{"compound": "[Co(C2O4)(OH)(H2O)3]- (solvent: water)", "system": "octahedral, quartet, ligand bound by 2 carboxyl O; ligand, in any protonation state: oxalate", "method": "ωB97M-V/SMD//B3LYP-D4 with no outer waters", "HOMO energy [eV]": -8.899, "LUMO energy (may be a diffuse state) [eV]": 0.701, "continuum solvation energy [kJ/mol]": -416.0, "dipole moment (about the center of mass) [D]": 13.15}
{"compound": "surface reaction RuCl4(ads) + H(ads) → RuCl3(ads) + HCl(ads) on Ru(0001)", "method": "rev-vdW-DF2", "remark": "this method puts whole depositions too far uphill", "reaction energy (each species adsorbed separately) [eV]": 1.93}
{"compound": "dissociation of adsorbed TiHNCl into adsorbed TiHN and Cl on the N/Ti-terminated TiN(100) surface", "method": "RPBE//rev-vdW-DF2", "remark": "this method puts whole depositions too far uphill", "reaction energy (each species adsorbed separately) [eV]": 1.19}
{"compound": "F-covered amorphous SiO2 (4.1 F atoms/nm²)", "system": "reaction Si* + F* + SiH4(g) → SiH* + SiH3F(g) at a top Si atom (originally bonded to 3 O and 1 F), periodic surface cell, 1.45 nm² in area", "method": "HSE06-D3(BJ)//r²SCAN+rVV10", "remark": "not checked against measurements; one patch of a glass that a learned potential made", "reaction energy of the ligand's uptake [eV]": 0.27}
{"compound": "low-density a-InGaZnO4 model with ρ = 5.53 g·cm⁻³", "system": "Zn atom (bonded to 5 O; 3.66 Å from the defect) at an O vacancy (charge +2; the missing O was bonded to 2 In and 1 Zn; nearest metals In at 2.2 Å, In at 2.4 Å, Zn at 2.6 Å, Zn at 3.7 Å and Zn at 3.7 Å)", "method": "DFT (r2SCAN)", "remark": "not checked against measurements; a learned potential made the glass; without the cell's charged background, about 0.2 eV higher per unit of positive charge; with the core hole its sign may differ", "initial-state Zn 1s binding-energy shift (relative to its element's mean in the defect-free film) [eV]": 0.16, "initial-state Zn 1s binding-energy shift (relative to the same atom without the defect) [eV]": 0.16}
{"compound": "gas-phase dissociation BMe2(CH2tBu)⁺ → BMe(CH2tBu) + CH3⁺", "method": "ωB97M-V//ωB97X-D3(BJ)", "remark": "not checked against measurements", "dissociation energy at 0 K [eV]": 5.04}
{"compound": "CH3CH2CH3/Ir(111)", "method": "r²SCAN+rVV10//rev-vdW-DF2", "remark": "the same calculation in rev-vdW-DF2 missed its lab check on binding energies", "harmonic free energy of adsorption at 10 Pa (200 °C) [eV]": 0.53, "harmonic free energy of adsorption at 10 Pa (300 °C) [eV]": 0.75, "harmonic free energy of adsorption at 10 Pa (400 °C) [eV]": 0.96}
{"compound": "the aqueous oxidation of the Ge-Si bond of Ge(SiH3)(OH)2-SiH3 (a cluster model of SiGe) by H2O2 with NH3", "system": "3 further explicit waters, etchant at 1 mol/L, its parts already together, multistep oxidation", "method": "ωB97M-V/SMD//B3LYP-D4", "remark": "this method missed its lab check", "Gibbs energy of the product complex relative to the separated reactants (25 °C) [kJ/mol]": -427.4}
{"compound": "process e⁻ + Os(OH)4 → Os(OH)3 + OH⁻ (dissociative attachment, gas phase)", "method": "CCSD(T)//ωB97X-D3(BJ)", "remark": "not checked against measurements; a ground state's spin is unsure", "thermochemical threshold energy at 0 K [eV]": 1.38}
{"compound": "Gd-substituted wurtzite Al0.67Sc0.33N (12.5% cation-site substitution)", "system": "fully relaxed, one Al26Sc16Gd6N48 SQS, lowest unconstrained polarization switching pathway found for 48 f.u.", "method": "HSE06 on r²SCAN+rVV10 geometries", "remark": "not checked against measurements", "switching barrier [meV per formula unit]": 51.8}
{"compound": "Ce-substituted polar orthorhombic HfO2 (6.25% of cation sites) with plane-by-plane dopant filling of adjacent cation planes normal to the Pca2_1 c axis", "system": "Hf30Ce2O64 supercell, cell shape and volume relaxed to zero stress", "method": "r²SCAN+rVV10", "remark": "not checked against measurements", "Hill bulk modulus [GPa]": 224, "Hill shear modulus [GPa]": 115}
{"compound": "the reaction CH3CH2CH2CH* → CH3CH2CH2C* + H* on Al-terminated γ-TiAl(110)", "method": "rev-vdW-DF2", "remark": "this method missed its lab check", "activation barrier from the adsorbed reactant [eV]": 0.42}
{"compound": "one hafnium atom on an unsupported 1T-ZrS2 monolayer with two sulfur vacancies, one on each side, at the closest possible distance", "system": "at its final position after adsorption", "method": "r²SCAN+rVV10", "remark": "this method missed its lab check", "distance from the sheet's mid-plane [Å]": 2.23}
{"compound": "C6F12O⁻(g) → CF3CFC(O)CF(CF3)2(g) + F⁻(g)", "system": "parent molecule: perfluoro(2-methyl-3-pentanone)", "method": "ωB97M-V//ωB97X-D3(BJ)", "remark": "not checked against measurements", "dissociation energy at 0 K [eV]": 2.88}
{"compound": "reaction Rh(CH2CHCH2)(CO)2(g) + 17/2 O3(g) → Rh(s) + 3 CO2(g) + 2 CO(g) + 17/2 O2(g) + 5/2 H2O(g)", "method": "r²SCAN+rVV10//rev-vdW-DF2", "remark": "this method missed its lab check, putting depositions too far uphill", "electronic reaction energy [eV]": -31.95, "reaction free energy with each gas at 1 bar (200 °C) [eV]": -36.20, "reaction free energy with each gas at 1 bar (300 °C) [eV]": -37.10, "reaction free energy with each gas at 1 bar (400 °C) [eV]": -37.98}
{"compound": "clean TiN(100) vs. amorphous Si3N4 (4.3 NH2/nm², 4.3 NH/nm²)", "system": "initial uptake of (1-ethyl-1,4-cyclohexadiene)(ethylbenzene)ruthenium after the inhibitor acetylacetone (enol) (100 Pa; a layer with a one-molecule gap in each cell wherever it stays), partial pressure of the precursor: 10 Pa", "method": "transition-state theory on rev-vdW-DF2//r²SCAN+rVV10 (no better than guessing on published processes)", "remark": "this method missed its lab check on sticking probabilities; first steps on ideal surfaces, not a film's selectivity; one patch of a glass that a learned potential made; the limits are for a further step that takes 1 s or no time; the slab has a lower form; this approach missed its lab check on selectivity; uptake on Si3N4 is rough; uptake on TiN(100) is rough", "lower limit of log10 of the uptake rate on TiN(100) over that on Si3N4 (150 °C)": -12.0, "lower limit of log10 of the uptake rate on TiN(100) over that on Si3N4 (250 °C)": -9.5, "lower limit of log10 of the uptake rate on TiN(100) over that on Si3N4 (350 °C)": -7.7, "upper limit of log10 of the uptake rate on TiN(100) over that on Si3N4 (150 °C)": -5.9, "upper limit of log10 of the uptake rate on TiN(100) over that on Si3N4 (250 °C)": -5.2, "upper limit of log10 of the uptake rate on TiN(100) over that on Si3N4 (350 °C)": -4.7}
{"compound": "an O vacancy near the interface of amorphous HfO2 on amorphous In2O3", "system": "6.5 Å into the amorphous In2O3 from interface 2, total charge 0, reaction: the O vacancy + H2 → 2 H on its cations", "method": "RPBE", "remark": "one path at one site in one model; not checked against measurements", "forward barrier [eV]": 0.58, "reverse barrier [eV]": 0.49, "reaction energy (final less initial state) [eV]": 0.09}
{"compound": "a Si dangling bond (backed by two Si and one O) near the interface of HfSiO4 on Si(001)", "system": "0.6 Å into the Si from interface 2, the lower (001) face of Si against HfSiO4, total charge 0, reaction: Si• + HF → Si-F + H", "method": "DFT (r2SCAN)", "remark": "one path at one site in one model; the released atom ends up bonded, not free; not checked against measurements", "forward barrier [eV]": 1.18, "reverse barrier [eV]": 1.89, "reaction energy (final less initial state) [eV]": -0.72}
{"compound": "wurtzite GaN", "space_group": "P63mc", "system": "Mn on Ga's site next to a vacancy of Ga, net spin 2 μB at charge -1 and 3 μB at charge -2", "method": "HISS", "remark": "the spin is unsure; may be a broken-symmetry spin state", "mass-weighted displacement ΔQ between the charge states (-1/-2) [amu^½ Å]": 1.75, "largest displacement of an atom between the charge states (-1/-2) [Å]": 0.11}
{"compound": "amorphous oxide with a metal composition of In:Ga:Zn = 4:2:3", "system": "O atom (bonded to 2 In, 1 Ga and 1 Zn; 3.22 Å from the defect) at interstitial H (charge -1; as H on metal; nearest metals In at 1.7 Å, In at 2.4 Å, In at 3.1 Å, Zn at 3.3 Å and Zn at 3.6 Å)", "method": "LAK on r²SCAN geometries", "remark": "such values missed their lab check; a learned potential made the glass; usually not the lowest form at this charge", "quadrupole coupling C_Q of ¹⁷O [MHz]": -2.32}
{"compound": "AlN(0001) slab in which three of every four top aluminum atoms carry NH2 and the fourth carries NH3", "system": "reaction Ru(C6H6)(chd) → Ru(C6H6)* + chd (Ru(C6H6)(chd) = (benzene)(1,3-cyclohexadiene)ruthenium), 10 Pa gas pressure, 1.00 nm² cell", "method": "transition-state theory on rev-vdW-DF2//r²SCAN+rVV10", "remark": "this method missed its lab check on sticking probabilities; a lower path may exist; a spin crossing wasn't calculated; the path was followed in a higher electronic state; the polar slab has an unscreened field", "Arrhenius activation energy of the reaction from the adsorbed state (250 °C) [eV]": 2.79, "log10 of the rate constant of the reaction from the adsorbed state in s⁻¹ (250 °C)": -12.4, "log10 of the reverse rate constant in s⁻¹ (250 °C)": 8.6, "log10 of the reaction probability per collision (250 °C)": -25.5}
{"compound": "Si(OH)3–OZr(OH)3 in aqueous solution", "system": "starting species, no attack yet on the dash-marked bond", "method": "ωB97M-V/SMD//B3LYP-D4", "Si-O Wiberg bond order (bond to the leaving group)": 0.80, "intrinsic atomic orbital charge on the central Si [e]": 1.95, "intrinsic atomic orbital charge on the leaving O [e]": -0.96, "HOMO energy [eV]": -11.077, "LUMO energy (may be a diffuse state) [eV]": 0.472}
{"compound": "La-substituted wurtzite Zn0.67Mg0.33O (cation-site fraction 12.5%) with compensating cation vacancies (cation-site fraction 6.25%)", "system": "σ = 0, single SQS configuration, Zn23Mg16La6O48", "method": "r²SCAN+rVV10", "effective coordination number of O": 3.6, "mean bond length of O [Å]": 2.001}
{"compound": "SiH(NMe2)3 adsorbed on fluorinated monoclinic HfO2(001), with 7.6 bridging F per nm²", "system": "adsorbed without dissociation, 0.95/nm²", "method": "ωB97M-V//r²SCAN+rVV10", "remark": "not checked against measurements; partly dissociated, with a bond stretched by over 18%; one of several forms of this termination; the surface is metastable, as it has a lower form", "adsorption energy (negative if bound) [eV]": -1.98}